the gas-phase reaction Zr(SiH3)(NMe2)3 → Zr(NMe2)3 + SiH3 was studied in PBE0-D3(BJ), where its initial-state Zr-Si bond length for the ligand that is lost equals 2.776 Å, its total bond order to the leaving ligand (Wiberg-Mayer analysis) equals 0.79, its relaxed force constant (1/compliance constant) of the scissile bond equals 95 N/m, its q_Bader(LG), reactant (LG = leaving group) equals -0.55 e and its ΔE_elec for dissociation into unrelaxed fragments equals 298 kJ/mol.
C on Si's site next to interstitial Co in diamond cubic Si in Fd-3m (charge 0, spin 1/2, about C2v symmetry, nucleus: Si with 4 Si at 2.33 to 2.40 Å and 1 Co at 2.34 Å, 2.34 Å from the atom with the most spin, mean of 2 alike) was studied in r2SCAN on HSE06 geometries, where its Voronoi atomic spin population ρ equals 0.030 electrons.
Within HSE06, monoclinic (P21/c) HfO2 with Nb on 3.12% of cation sites and N on 1.56% of anion sites (cell and ions relaxed to zero stress, single Hf31NbO63N SQS cell) (remark: not checked against measurements) is found to have a short lattice constant of the pseudocubic cell of 5.121 Å, an intermediate pseudo-cubic cell parameter of 5.168 Å and a pseudocubic long-axis length of 5.302 Å.
One impact of a neutral 8 eV He atom on clean W(100) (normal impact, aim point at in-plane distances of 1.21 and 1.58 Å from two outermost-layer W atoms, sample at 0 K, depths referenced to the topmost host atom, negative outward) was studied in r2SCAN molecular dynamics (remark: one trajectory, not a mean), where its potential energy change at 92.9 fs equals 0.67 eV.